DFT results

[DFT (LDA)] Ni3Sn-type InNi₃, point defect Ag_{Ni}, 16.7% Ag (remark: doubtful): electronic density of states near the Fermi level (within about 0.4 eV) = 1.049 states/eV per atom, net magnetic moment of the simulation cell (spin only) = 0.000 μ_B
[DFT (r2SCAN)] FeTl₃Cl₅ (Fmmm), neutral point defect v_{Tl} (9-fold site), 36-atom cell: net magnetic moment of the simulation cell (spin only) = 17 μ_B, largest single-site spin moment (m_max) = 3.596 μ_B
[r2SCAN+rVV10] AlMoTa₂N₂ (P4/nmm), point defect Ga_{Al}, 1 in 8 (remark: doubtful: it includes the strain energy of another functional's geometry): substitution energy E_sub = 0.4 eV
[MACE-MPA-0 (machine-learned potential)] NiPt₂Mg₈ (C2/m) (remark: without LO-TO splitting): top zone-centre optical mode = 289 cm-1